1. CaVB4 (space group P6/mmm), (11-20) surface, 6.1 Å film: r2SCAN meta-GGA average nearest-neighbour interatomic distance 1.992 Å, film thickness t from the outermost nuclear positions 5.601 Å, shortest interatomic distance 1.679 Å
2. rhombohedral Hf2 Rh1 V3 (space group R-3m, #166), neutral Rh antisite on the Hf site, 24-atom simulation cell, with respect to the elemental phases: LAK (remark: doubtful: it includes the strain energy of another functional's geometry) energy of formation 0.64 eV